First-principles data

At the r²SCAN level, Ru at the Σ9 (221)[1-10] symmetric tilt grain boundary in bcc Mo (one solute atom per 0.89 nm²) (remark: this method missed its lab check) shows a minimum segregation energy over all sites, relative to a substitutional site in bulk Mo (negative if bound) of -1.43 eV.